DFT results

Crystal, Symmetry, Functional, Remark, Formation energy per atom [eV/atom]
tetragonal ScSrAs, P4/nmm, DFT-r2SCAN, -, -1.06
FeIrSi8, Cmmm, DFT-PBEsol, -, -0.27
rhombohedral Sn3Ge3N8, R-3m, DFT-PBEsol, doubtful: two programs disagree under PBEsol, 0.03
ZnIn4P4Se, R3m, PET-OMat-S (machine-learned potential), -, -0.32
CoAsTe, Pmn21, LAK, doubtful: it includes the strain energy of another functional's geometry, -0.04
orthorhombic ZnPd2Mg, Cmmm, r2SCAN+SOC, -, -0.65
rhombohedral AuCs3C4N4, R3c, r2SCAN+D3(BJ)-ATM, doubtful: it includes the strain energy of another functional's geometry, -0.28
MgPd5P, P4/mmm, LAK, -, -0.54
CdHg3Bi4As4, P3m1, MACE-MPA-0 (machine-learned potential), doubtful: it relaxed to a cell whose proportions differ from the given one's by over 8%, 0.05
trigonal Ta2SrBa3O9, P-3m1, BEEF-vdW, -, -3.09
orthorhombic V2AlGa3Fe6, Immm, MACE-MPA-0 (machine-learned potential), -, -0.25
monoclinic Ga3Ag2LiO6, C2/m, DFT-r2SCAN, -, -1.59
trigonal ReSSe, P-3m1, r2SCAN+rVV10, -, -0.20
cubic Ti3Rh, Pm-3m, DFT-r2SCAN, -, -0.30
tetragonal Ag5Rh, P4/mmm, DFT-HSE06, -, 0.10
Pd3CuAu2In6, R-3, DFT-PBEsol, -, -0.29
tetragonal Zn4BeSTe4, I-4, MACE-MPA-0 (machine-learned potential), -, -0.53
orthorhombic Be2C3, Pnnm, PBEsol+D3(BJ), -, 0.39
Sc4Zn3AgSn4, Imm2, r2SCAN+D3(BJ), -, -0.50
W2Mo3C5, P-6m2, DFT-HSE06, doubtful: it includes the strain energy of another functional's geometry, -0.19
InGaPSb, Pmm2, DFT (LDA), -, -0.15
triclinic Hf2TeSeS8, P-1, r2SCAN+D3(BJ), -, -0.86
triclinic Au4Se4Br3Cl, P1, rVV10, -, -0.23
hexagonal Al2Cu4HfSr, P-6m2, DFT-r2SCAN, -, -0.24